## trigonal Sn₂VTaS₆TeSe (P3m1, No. 156), +1.6% biaxial strain in the (0001) plane
r²SCAN results
magnetic moment: 0.14 μB/atom

## rhombohedral NdNaS₂ (R3̄m, No. 166)
revPBE results
magnetic moment: 0.75 μB/atom

## hexagonal MnSb (P6₃/mmc, No. 194), started as P63/mmc
PBEsol results
magnetic moment: 1.43 μB/atom
expt.: saturation moment per atom = 1.76 μB (NiAs type)

## monoclinic CoTiLiNaO₄ (Cm, No. 8)
PBE results
remark: doubtful
magnetic moment: 0.38 μB/atom